Calculated properties

formula; method; work function (WF) [eV]; E_order [meV]; stress in the film [N/m]; separation work [J/m^2]
silver (100) surface with successive MgO, NiO and MgO overlayers at −0.3% strain; PBE+U; 3.06; 77.1; -2.91; 0.349